Calculated properties

- RuAgOS [R3m, rhombohedral]: PBE D(E) averaged from about 0.2 eV below to about 0.2 eV above E$_F$ 0.500 states/eV per atom, average Fermi velocity 2.335 10⁵ m/s, spin polarization near the Fermi level -73.39 %, maximum local spin moment 0.947 μ_B
- TiSiC$_2$ [P6$_3$mc, hexagonal]: PBE (remark: doubtful) hole conductivity effective mass (directional harmonic mean) 1.617 m₀
- Fe2Si [P63/mmc]: PBEsol calculated E$_{gap}$ 0.00 eV
- Zn2STe [R3m], +1.6% biaxial strain in the (0001) plane: Stillinger-Weber (force field) volume per atom 24.7 Å^3/atom
- AuCs$_2$AsI$_6$ [P4/mmm, tetragonal]: LDA D(E) averaged from about 0.2 eV below to about 0.2 eV above E$_F$ 0.286 states/eV per atom
- AlScBi$_2$O$_6$ [P4/mmm, tetragonal]: PBE cell length a 3.968 Å, unit-cell edge length c 7.783 Å, ρ 7.941 g/cc, ⟨d$_{NN}$⟩ 2.082 Å, shortest bond length from Bi to its first coordination sphere 2.729 Å, d$_{max}$ from Bi to its first coordination shell 2.830 Å
- SnInAg$_6$ [P4/mmm, tetragonal], +3% biaxial (001) strain at constant perpendicular cell length: LDA (remark: doubtful) D(E) averaged from about 0.2 eV below to about 0.2 eV above E$_F$ 0.325 states/eV per atom, strain-induced change in total energy 22.39 meV/atom
- Al$_3$AsSb$_2$ [P3m1, trigonal]: LDA (remark: doubtful: it includes the strain energy of another functional's geometry) heat of formation -0.24 eV per atom
- GeSb$_2$Te$_4$, free-standing 2D crystal, biaxial strain ε$_∥$ = +2%: PBEsol+SOC calculated E$_{gap}$ 0.00 eV
- Ru$_2$SrPbO$_6$ [Fm-3m, cubic]: MACE-MPA-0 (machine-learned potential) volume per atom 12.8 Å^3/atom
- Al$_2$Ga$_6$P$_7$As [P3m1, trigonal], biaxial ε$_∥$ = +0.75%, (0001) plane: r²SCAN hole conductivity effective mass (directional harmonic mean) 0.336 m₀, strain-induced change in total energy 1.438 meV/atom, mean in-plane stress (negative in compression) 1.532 GPa
- TiWN [P31m]: PBE volume per atom 12.2 Å^3/atom
- LiLa2RuO6 [P21/c], -1.5% biaxial strain in the (100) plane: PBE (remark: not the ground state) calculated E$_{gap}$ 0.34 eV
- In$_3$Au$_2$Pd [Cmmm, orthorhombic], biaxial ε$_∥$ = -2%, (100) plane: PET-OMAD-S (machine-learned potential) (remark: doubtful: it relaxed to a cell whose proportions differ from the given one's by over 8%) volume per atom 20.1 Å^3/atom
- MoW$_3$O$_{12}$ [Amm2, orthorhombic]: PET-MAD-S 1.6 (machine-learned potential) (remark: without LO-TO splitting) maximum zone-center phonon frequency (no LO-TO splitting) 1022 cm^-1
- Al$_2$Nb$_3$Ti$_3$C$_4$ [P3m1, trigonal]: PET-OMat-S (machine-learned potential) heat of formation -0.69 eV per atom
- Mg14HfSn [Amm2]: MACE-MPA-0 (machine-learned potential) heat of formation 0.00 eV per atom
- zircon-type YAsO4 [I41/amd]: HSE06@PBE calculated direct gap E$_g$,dir 6.013 eV
- GaInSe$_3$ [P6$_3$/mmc, hexagonal]: PET-MAD-S 1.6 (machine-learned potential) volume per atom 24.9 Å^3/atom
- HfAl$_2$SrO$_6$ [R32, rhombohedral]: r²SCAN (remark: without LO-TO splitting) maximum zone-center phonon frequency (no LO-TO splitting) 799 cm^-1
- CaHfCu10 [P6/mmm]: PBEsol calculated E$_{gap}$ 0.00 eV
- PdPt$_3$Ge$_2$Si$_2$ [Pm, monoclinic]: PET-MAD-S 1.6 (machine-learned potential) volume per atom 15.7 Å^3/atom
- ZnMgF$_4$ [Cmmm, orthorhombic], biaxial ε$_∥$ = -2.25%, (001) plane: LDA (remark: doubtful) ε$_{zz}$ (z normal to the (001) plane) 2.054 %
- Ge$_3$Si [C2/m, monoclinic], biaxial ε$_∥$ = -0.8%, (100) plane: PET-OMAD-S (machine-learned potential) volume per atom 21.7 Å^3/atom